[revPBE+D3(BJ)] cubic spinel germanium nitride: volume = 10.0 Å³/atom